Calculated properties

[DFT (r2SCAN)] ZnS (space group F-43m), Cu on Zn's site at the perfect screw dislocation, Burgers vector 1/2⟨110⟩, line along ⟨110⟩, core structure: shuffle set, in the middle of a six-membered ring, one defect per 15.2 Å of line: nearest-neighbour distance of Cu in the bulk, charge state -1 = 2.30 Å, q_Löwdin(Cu), bulk, defect charge -1 = 0.68 e